Simulation summary

- orthorhombic Sr₂Ag₅Ga₅ (Pmmm, No. 47): r2SCAN, harmonic softest optical mode frequency at the Γ point (r2SCAN, negative for an unstable mode) 53 cm^-1, frequency of the top phonon branch at Γ at the r2SCAN level, ignoring LO-TO splitting 191 cm^-1, lowest wavenumber of the cell-doubling phonons calculated with r2SCAN (negative if imaginary) 32 cm^-1, frequency of the leading phonon instability in r²SCAN (negative, 0 if no mode is unstable) 0 cm^-1, highest r2SCAN phonon frequency 213 cm^-1, average phonon frequency ⟨ω⟩ calculated with r2SCAN 105 cm^-1
- hexagonal LaPdCd (P-62m, No. 189): r2SCAN meta-GGA K0 76 GPa
- cubic ZnBe₃Te₄ (P-43m, No. 215): Boltzmann equation in r2SCAN off-diagonal fraction κOD/κL at room temperature (BTE, r2SCAN) 0.72 %, ratio of κL in the most conductive direction to that in the least conductive at room temperature (Boltzmann transport, r²SCAN) 1.00, smallest principal value of the lattice thermal conductivity tensor at room temperature from the Boltzmann transport equation with r²SCAN 24.18 W m⁻¹ K⁻¹, mean phonon Γ/ω (r2SCAN, 300 K) 0.5 %, BTE-calculated mean phonon thermal conductivity κph at room temperature using the r²SCAN functional 24.18 W m⁻¹ K⁻¹
- orthorhombic InAl₂N₃ (Cmc2₁, No. 36): Boltzmann equation in r2SCAN off-diagonal fraction κOD/κL at room temperature (BTE, r2SCAN) 0.27 %, ratio of κL in the most conductive direction to that in the least conductive at room temperature (Boltzmann transport, r²SCAN) 1.07, smallest principal value of the lattice thermal conductivity tensor at room temperature from the Boltzmann transport equation with r²SCAN 61.09 W m⁻¹ K⁻¹, average frequency-normalised phonon linewidth at room temperature (Boltzmann transport, r2SCAN) 0.36 %, average κL (r2SCAN, 300 K) 63.68 W m⁻¹ K⁻¹